hexagonal titanium dioxide (TiO2) (space group P6222), (10-11) surface, 3.9 Å thin film by LAK -> electron affinity χ 4.8 eV [measured: TiO2 (phase not stated): electron affinity 4.1 eV (from conduction band minimum versus vacuum)]
Ga4AlPSb4 (space group Cm) by DFT-LDA -> computed energy separation between the highest filled and lowest empty states 0.019 eV
monoclinic FeCo2Ni2 (space group C2/m), (1 0 0) surface, 14.2 Å thin film by RPBE -> mean density of states in a window of roughly ±0.2 eV centred on E_F 1.125 states/eV per atom, spin polarization around the Fermi energy -72.26 %, largest local spin magnetic moment μ_spin 2.682 Bohr magnetons
hexagonal TiCu (space group P-6m2) by DFT (PBEsol) -> lattice parameter along the a axis 2.655 angstrom, cell length c 4.527 angstrom, density 6.695 g/cc, nearest-neighbor distance averaged over all atoms 2.655 angstrom, minimum interatomic distance 2.655 angstrom [measured: TiCu (amorphous): density 6.25 g/cm³]